Simulation summary

Ag2PdH4 [I4/mmm] was studied in rSCAN, where its density of states within about 0.2 eV of the Fermi level equals 0.031 states/eV per atom. Within DFT (PBE), La3YO4Cl4 [I4mm] is found to have a mean electron mass of 0.93 electron masses. CuGaPCl [I212121] (-1% biaxial strain in the (100) plane) was studied in DFT (PBEsol), where its volume equals 19.9 Å³ per atom. Within DFT-LDA, alpha-MoO3 (remark: doubtful: it includes the strain energy of another functional's geometry) is found to have an energy of formation of -2.25 eV per atom. When it is measured, the formation enthalpy is -176.5 kcal/mol (291 K). Within MS2, SrSi2Ge [P4/mmm] (at 0.5 GPa) (remark: doubtful) is found to have a density of states within about 0.2 eV of the Fermi level of 0.260 states/eV per atom and a mean Fermi velocity of 6.410 10⁵ m/s. LaAlO3 [I4/mcm] (+3% shear deformation between [110] and [001]) was studied in DFT (PBEsol), where its energy relative to the unstrained cell equals 3.339 meV/atom and its shear stress equals 3.966 GPa. Within PBE+D3(BJ), TiSSe [R3m] is found to have a density of states within about 0.2 eV of the Fermi level of 0.303 states/eV per atom and a mean Fermi velocity of 2.038 10⁵ m/s. ordered In0.75Al0.25N [Pm] (+1% uniaxial strain parallel to [100]) was studied in GFN1-xTB (tight binding), where its volume equals 16.1 Å³ per atom. ordered Sn0.25Si0.75O2 [C2] (external pressure of 6 GPa) was studied in DFT (PBEsol), where its hole mass (harmonic mean over directions) equals 2.250 m_e. Within DFT (PBE), AgLiTa2O6 [Cmmm] is found to have a longest distance from Ta to its first shell of neighbours of 2.006 Å. ordered HgS0.5Te0.5 [P3m1] (+2% uniaxial strain parallel to [0001]) was studied in DFT (PBEsol), where its energy relative to the unstrained cell equals 2.116 meV/atom and its uniaxial stress, positive in tension equals 1.216 GPa. Within DFT (PBEsol), HfSnO4 [Cmmm] (-0.75% biaxial strain in the (001) plane) is found to have a lattice constant a of 6.723 Å, a lattice constant b of 6.774 Å, a lattice constant c of 3.211 Å, a density of 8.204 g/cm³, a mean distance to the nearest neighbour of 2.062 Å and a shortest distance from O to its first shell of neighbours of 2.058 Å. Within TASK, CdSnO2 [P4mm] (at 1.5 GPa) is found to have a mean electron mass of 0.36 electron masses. Within r2SCAN meta-GGA, In2GaSb3 [P3m1] (remark: doubtful: it includes the strain energy of another functional's geometry) is found to have an energy of formation of -0.22 eV per atom. ordered Hf0.8Ti0.2N [C2/m] was studied in SCAN, where its volume equals 11.1 Å³ per atom. TiWAl6 [C2/m] was studied in r2SCAN meta-GGA, where its density of states within about 0.2 eV of the Fermi level equals 0.191 states/eV per atom.